compound; system; method; remark; result
amorphous SiO₂ bearing 4.1 silicon-bound CH₃ groups per square nanometer; "C atom (in a molecule with no bond to the surface; bonded to H and 2 C) of intact adsorbed hexafluoroacetylacetone (enol), at a coverage of 0.69/nm²"; HSE06 ΔSCF on r2SCAN+rVV10 geometries; "its lab check passed, but had no case like this; one small patch, and a learned potential made the glass; at best metastable, as a reacted form is lower"; BE(C 1s) relative to E_vac of the surface prior to adsorption (single-line experimental calibration) 290.53 eV
interstitial hydrogen in amorphous indium gallium zinc oxide (In:Ga:Zn = 4:2:3); site average; DD-PBE0 + transition-state theory with r2SCAN prefactors; "a learned potential made the glass; not checked against measurements; only 10 of 24 sites gave a value; a larger cell would probably lower r2SCAN's barrier at most sites"; "base-10 logarithm of the transition-state-theory rate (per second) for metal-bound H to hydroxyl conversion over the lowest barrier, q = -1, 100 °C -1.7; base-10 logarithm of the transition-state-theory rate (per second) for metal-bound H to hydroxyl conversion over the lowest barrier, q = -1, 250 °C 2.5; base-10 logarithm of the transition-state-theory rate (per second) for metal-bound H to hydroxyl conversion over the lowest barrier, q = -1, 400 °C 5.0"
the gas-phase dissociation Al(iBu)Cl2 → Al(iBu)Cl + Cl; -; CCSD(T)//ωB97X-D3(BJ); not checked against measurements; bond dissociation energy (BDE) at 0 K 5.10 eV
normal spinel MgAl₂O₄; nitrogen substitutional on oxygen (NO), chemical potentials referenced to the elemental phases; HSE06; not checked against measurements; "defect formation energy ΔHD,q (q = 0, EF = EV) 6.25 eV; defect formation energy ΔHD,q (q = -1, EF = EV) 8.96 eV"
aqueous reaction HF + [Si(OH)3(OAl(OH)3)]⁻ → SiF(OH)3 + [Al(OH)4]⁻; solutes in molecular (undissociated) form, 1 M in pure water, implicit solvation only; r2SCAN-D4/SMD//B3LYP-D4; "checked against only a few measurements; the continuum hydrates HF too weakly; continuum solvation is poor at so high a charge"; change in Gibbs energy on reaction at 25 °C -10.8 kJ/mol
gas-phase silylation reaction RhH(CO)₄ + SiH₄ → Rh(SiH₃)(CO)₄ + H₂; -; CCSD(T)//ωB97X-D3(BJ); not checked against measurements; enthalpy change from reactants to products at 298 K -31.3 kJ/mol
SrF2(111); reaction Sr* + 2 F* + 2 CH4(g) → Sr vacancy + Sr(CH3)2(g) + 2 HF(g) at a top Sr atom (originally bonded to 7 F), 1.29 nm² cell; HSE06-D3(BJ)//r2SCAN+rVV10; r2SCAN+rVV10 missed its lab check on which materials etch; net reaction energy per atom removed 12.05 eV
W (110), bare; "tetrakis(dimethylamido)hafnium adsorbed on a full inhibitor layer of ethanethiol (bound by EtSH → C2H5S* + ½ H2; 6.1 per nm²), 1.48 nm² surface unit cell"; optB88-vdW//r2SCAN+rVV10; not checked against measurements; adsorption energy of the intact molecule, negative when bound -0.71 eV